DFT results

Crystal; Symmetry; Case; Functional; Remark; Result
amorphous HfO2 on amorphous InGaZn4O7; -; "In atom (bonded to 5 O at 2.06 to 2.28 Å; 1.6 Å into the amorphous InGaZn4O7 from the interface) in a stack"; HSE06 hybrid DFT; one small model of the interface; IAO atomic charge of indium in the electronic ground state 1.07 e
gas-phase reaction Y(iPr)3 → YH(iPr)2 + propene; -; -; CCSD(T)//PBE0-D3(BJ); not checked against measurements; reaction enthalpy ΔHr at T = 298 K 96.3 kJ/mol
sinoite (Si2ON2); -; interstitial Mn (Mn_i); r2SCAN with HSE06 band edges; "a lower state may be missing; an unsure finite-size correction"; "no-phonon line energy for hole trapping by the defect in charge state +1 3.50 eV; relaxation energy for hole capture in charge state +1 0.90 eV; ⟨ħω⟩ (h⁺ capture, initial q = +1) 73 meV; ΔEb (classical, nonradiative hole capture, q = +1) 1.88 eV; emission FWHM at 300 K for hole capture in charge state +1 0.64 eV"
gas-phase DEA channel Ge(SH)3 + e⁻ → Ge(SH)2 + SH⁻; -; -; r2SCAN-D4//ωB97X-D3(BJ); not checked against measurements; 0 K thermochemical limit for the reaction -0.76 eV
gaseous P(O)H⁻; -; doublet, anion of: hydridooxophosphorus; ωB97X-D3(BJ); -; "harmonic vibrational wavenumber (mode 1 of 3, in increasing order) 949 cm^-1; harmonic vibrational wavenumber (mode 2 of 3, in increasing order) 1051 cm^-1; harmonic vibrational wavenumber (mode 3 of 3, in increasing order) 2001 cm^-1"
amorphous Si3N4 with 4.3 NH2 and 4.3 NH per nm²; -; "O atom (in CO2; bonded to C; accepting 2 H bonds from N) of reacted CO2 (turned into CH2NO2 (with NH2 from the slab, on Si)), coverage 0.86 per nm²"; HSE06 ΔSCF on r2SCAN+rVV10 geometries; "its lab check passed, but had no case like this; one small patch, and a learned potential made the glass; the surface is metastable, as it has a lower form; other products may be lower"; O 1s core ionization energy (relative to the vacuum level of the surface with no adsorbate, calibrated using one experimental peak) 536.21 eV
Mo substituting for Si at the coincidence interface of tetragonal MoSi2(110) with β-Si3N4(0001); -; ground-state site, one antisite per 0.53 nm² of interface, 3:1 surface-cell match, rotation angle 29.9°, Si3N4 under 3.1% and 2.8% in-plane strain; r2SCAN meta-GGA; an idealized interface, with no sites tried inside the Si3N4; "nearest-neighbour Mo-N distance of the antisite atom 1.87 Å; shortest Mo-Mo bond length at the antisite atom 2.54 Å; AIM charge of the Mo antisite 0.82 e; Hirshfeld local moment of the Mo antisite 0.00 Bohr magnetons; volume of the Voronoi polyhedron around the Mo antisite atom 14.6 Å3"
CF3CF2CFCF2CF2CF3⁻ + F dissociation channel of electron attachment to an isolated C6F14 molecule; -; parent molecule: perfluorohexane; r2SCAN-D4//ωB97X-D3(BJ); not checked against measurements; 0 K thermochemical limit for the reaction 1.99 eV
vanadium on Mo's site in free-standing monolayer MoS2 (2H) under 2% biaxial compression; -; -; r2SCAN+rVV10; "a lower bound, as the guest's own compounds aren't counted; not checked against measurements"; "E_f (q = 0, Mo-rich, μ_V = μ(bcc V)) 0.25 eV; E_f (q = 0, S-rich, μ_V = μ(bcc V)) -2.48 eV"
Langmuir–Hinshelwood step RuOF4* + SiH3* → RuOF3* + SiH3F* on Ru(0001); -; -; RPBE//rev-vdW-DF2; "only an estimate, as no saddle converged; a reactant or product has no intact minimum"; activation barrier from reactants adsorbed at infinite separation 0.54 eV
Gd–Ce co-doped polar o-phase Hf0.5Zr0.5O2 (Pca2_1) with Gd on 6.25% and Ce on 3.12% of cation sites, compensated by vacancies on 1.56% of O sites; -; relaxed lattice parameters and positions (zero stress), one Zr15Hf14Gd2CeO63 SQS, no configurational averaging; GGA-PBEsol; not checked against measurements; "Hill-averaged bulk modulus 206 GPa; G_VRH 96 GPa"
interfacial Mn in the Ru(0001)/Ti-TiN(111) coincidence interface (Ti-terminated TiN); -; 1.01 nm² of interface per solute atom, surface cell ratio 16:13, relative rotation 13.9°, residual TiN strain 0.3% / 0.3%; RPBE; "not checked against measurements; an idealized interface, with no sites tried inside the TiN"; solute segregation energy to the lowest-energy site from a substitutional site in bulk Ru (negative if bound) -0.10 eV
a-In2O3; -; "In atom (with a share of the trapped electrons; neighbours O at 2.07, 2.18, 2.21 and 2.30 Å; nearest metal In at 2.97 Å; 4.66 Å from the defect) at interstitial H (charge -1; as a hydroxyl; nearest metals In at 2.4 Å, In at 2.5 Å, In at 2.6 Å, In at 2.8 Å and In at 3.1 Å)"; r2SCAN ΔSCF; "not checked against measurements; a learned potential made the glass; the structure isn't a minimum in HSE06; metals trap two of the electrons, and in HSE06 such forms are almost never as stable as charge +1; includes a lasting rearrangement of the glass; without the cell's charged background, about 0.2 eV higher per unit of positive charge"; indium 3d core-level binding energy minus its mean value in the film without defects -0.09 eV
scandium-doped wurtzite AlN, 33.3% of cation sites, column-ordered along the c direction; -; fully relaxed Al32Sc16N48 supercell; DFT-LDA; -; "unit-cell parameter a 3.241 Å; lattice constant c 4.940 Å"
In-Zn-O in the amorphous phase (In:Zn at. ratio 1:3); -; "In atom (bonded to 5 O and 1 H; to 5 O without the defect; 2.10 Å from the defect) at interstitial H (charge -1; as H on metal; nearest metals Zn at 1.8 Å, Zn at 1.9 Å, In at 2.1 Å, Zn at 2.9 Å and Zn at 3.0 Å)"; LAK on r2SCAN geometries; "such values missed their lab check, which had only other elements; a learned potential made the glass; usually not the lowest form at this charge"; ¹¹⁵In quadrupolar coupling constant C_Q 193 MHz
CF3CHOH⁻/CF3CH2OH DEA channel (gas phase, H atom loss with anion rearrangement); -; parent molecule: 2,2,2-trifluoroethanol; ωB97M-V//ωB97X-D3(BJ); not checked against measurements; 0 K thermochemical limit for the reaction 1.71 eV
surface reaction NH2NH_ads → NH2N_ads + H_ads on single-crystal W(110); -; -; rev-vdW-DF2; -; "stretched N-H bond length in the TS geometry (bond breaking) 1.40 Å; magnitude of the TS imaginary frequency with the slab atoms held fixed 1328 cm^-1; Bader charge on the adsorbate in the transition state (net) -0.76 e; ZPE(TS) − ZPE(reactant state) -0.20 eV"
OH-terminated α-Al2O3(0001) with a bridging-OH coverage of 15.3 per nm²; -; "reaction O-H* + (O)2Hf(NEtMe)2* → (O)3Hf(NEtMe)* + HNEtMe (later ligand exchange; following O-H* + Hf(NEtMe)4 → O-Hf(NEtMe)3* + HNEtMe and then O-H* + O-Hf(NEtMe)3* → (O)2Hf(NEtMe)2* + HNEtMe; the grafted Hf is bonded to two O and one OH of the surface), 1.37 nm² simulation cell"; r2SCAN+rVV10; -; "Bader charge of the reacting O atom at the transition state -1.51 e; Bader charge of the reacting H atom at the transition state 0.57 e; Bader charge of the reacting Hf atom at the transition state 2.59 e; Bader charge of the reacting N atom at the transition state -1.25 e"
gas-phase reaction TiCp2(NH2)2 → TiCp2(NH2) + NH2; -; -; ωB97M(2)//PBE0-D3(BJ); not checked against measurements; bond-breaking enthalpy at 298 K 236.9 kJ/mol
gaseous Ru(allyl)Br(CO)3; -; name: (allyl)bromotricarbonylruthenium; binary-encounter-Bethe (BEB) theory on Hartree-Fock orbitals with an ωB97M-V threshold; "not checked against measurements; Hartree-Fock's electronic state may differ from DFT's"; "electron-impact ionisation rate coefficient for Maxwellian electrons at kT = 2 eV 7.1e-16 m³/s; electron-impact ionisation rate coefficient for Maxwellian electrons at kT = 3 eV 5.1e-15 m³/s; electron-impact ionisation rate coefficient for Maxwellian electrons at kT = 5 eV 3.1e-14 m³/s; electron-impact ionisation rate coefficient for Maxwellian electrons at kT = 10 eV 1.5e-13 m³/s"
gas-phase reaction Al(CH3CH(CH2)CH3)2(N(CH3)2) → Al(CH3CH(CH2)CH3)(N(CH3)2)(CH3) + CH3CHCH2; -; -; r2SCAN+rVV10//PBE0-D3(BJ); the same calculation in ωB97M-V missed its lab check on main-group barriers; enthalpy of activation at 298 K for a single step 154.3 kJ/mol
low-density non-crystalline InGaZnO4 (mass density 5.24 g/cm³); -; "O atom (bonded to 2 In, 1 Ga and 1 Zn; 3.09 Å from the defect) at an O vacancy holding one H (charge -1; as H on metal; the missing O was bonded to 2 In and 1 Ga; nearest metals In at 1.6 Å, In at 2.0 Å, In at 2.9 Å, In at 3.5 Å and Ga at 3.5 Å)"; r2SCAN meta-GGA; "such values missed their lab check; a learned potential made the glass; metals trap two of the electrons, and in HSE06 such forms are almost never as stable as charge +1"; "¹⁷O quadrupole coupling constant (C_Q) 1.86 MHz; asymmetry parameter of the nuclear quadrupole interaction 0.52"
In-Ga-Zn oxide (amorphous, 1:3:6 metal atomic ratio); -; "O atom (bonded to 2 In and 2 Zn; 3.93 Å from the defect) at an O vacancy holding two H (charge +2; as one H on metal and a hydroxyl; the missing O was bonded to 1 In, 1 Ga and 2 Zn; nearest metals Ga at 1.9 Å, Zn at 2.0 Å, Zn at 2.2 Å, In at 3.1 Å and Ga at 3.5 Å)"; LAK on r2SCAN geometries; "such values missed their lab check; a learned potential made the glass; the sign means little, as η is near 1"; ¹⁷O quadrupole coupling constant (C_Q) -1.31 MHz
GaN; -; interstitial Fe (Fe_i), charge +1, spin 3/2, about C3v symmetry, nucleus: Ga with 4 N at 1.94 to 1.97 Å, 4.06 Å from the atom with the most spin, mean of 3 alike; HSE06 hybrid DFT; the isotropic part lacks core polarization; "smallest-magnitude principal value of the ⁶⁹Ga hyperfine tensor 8.50 MHz; ⁶⁹Ga principal hyperfine coupling constant (second largest in magnitude) 8.86 MHz; principal value of A(⁶⁹Ga) with the greatest magnitude 11.3 MHz"
NbC; #225; Cu_i migration; optB86b-vdW on r2SCAN geometries; not checked against measurements; "migration barrier in all three dimensions 2.33 eV; transition-state solution energy of Cu, highest saddle, vs. elemental bulk Cu 7.89 eV"
Mo(CO)₃* → Mo(CO)₂* + CO* on Si-terminated Mo₃Si(110); -; -; harmonic transition-state theory on RPBE//rev-vdW-DF2; an earlier saddle may be higher; "log₁₀ of the forward rate constant kf (s⁻¹) at 200 °C 5.4; log₁₀ of the forward rate constant kf (s⁻¹) at 300 °C 6.6; log₁₀ of the forward rate constant kf (s⁻¹) at 400 °C 7.4; log₁₀(k_−1/s⁻¹), reverse step, per site with θ = 1 for each reacting adsorbate, T = 300 °C 8.3"
SnO2(110) (rutile, fluorinated, initial terminal F: 4.7 nm⁻², initial bridging F: 4.7 nm⁻², HF adsorbed: 0.8 nm⁻²); -; in-plane supercell area: 1.29 nm2; r2SCAN+rVV10; sensitive to the slab's thickness; "mean Bader charge of added F bonded to 1 H -0.76 e; d(F-H), mean for added F bonded to 1 H 0.939 Å"
surface-bound SiC on aluminum-terminated RuAl(100); -; -; r2SCAN+rVV10//rev-vdW-DF2; the same calculation in rev-vdW-DF2 missed its lab check; E_f [CH4(g)/SiH4(g)/H2(g) reference] 2.56 eV
amorphous HfSiO4; -; reaction Hf-O + H2 → Hf-H + H-O of one molecule with one Hf-O bond, at one 2.06 Å bond picked as typical, with the attacked Hf bonded to 6 O, and the leaving O to 3 Hf at angles of 111° and 115° to the bond, at the transition state; r2SCAN+rVV10; "a learned potential made the glass; other bonds change too; the attacked bond doesn't fully break"; "partial charge of the attacked hafnium from Bader analysis 2.66 e; net atomic charge of the leaving O from Bader analysis -1.34 e; Bader charge on the attacking H atom of the molecule -0.57 e; q_Bader(transferred H) 0.64 e"
aqueous-phase [Mg(OH)(H2O)5]+; -; octahedral, S = 0; B3LYP-D4/C-PCM with no outer waters; -; "d(O–H) of the most positively charged hydrogen 0.970 Å; E_ZPE 346.4 kJ/mol; Mg coordination number 6"
NH3 adsorbed on α-quartz SiO2(10-10) with 7.6 vicinal silanols per nm²; -; adsorbed without dissociation, 0.76/nm²; HSE06-D3//r2SCAN+rVV10; the same calculation in r2SCAN+rVV10 missed its lab check; Ead (negative values indicate attraction to the surface) -0.73 eV
CaZn2Si2; #139; at the r2SCAN equilibrium geometry; LAK + Boltzmann transport with a constant mean free path; "the same calculation in r2SCAN missed its lab check; a component's sign depends on the scattering that is assumed"; "ordinary Hall coefficient R0 at 295 K in a weak field parallel to a (negative for electron-like carriers) 6.41 ×10⁻¹⁰ m³/C; ordinary part of the weak-field Hall coefficient at 295 K for H//c (RH < 0 if electron-like) -2.51 ×10⁻¹⁰ m³/C; ordinary ⟨RH⟩ (295 K, B → 0, orientation average) 3.43 ×10⁻¹⁰ m³/C"